Calculated properties

compound; symmetry; system; theory; remark; result
CuAgGaBO4; I-4; -; r²SCAN; -; D(E) averaged from about 0.2 eV below to about 0.2 eV above E_F 0.467 states/eV per atom
C6H4ClNO2; P1, No. 1; pressurized to 2 GPa; HSE06+D3(BJ); without LO-TO splitting; top zone-centre optical mode 3264 cm⁻¹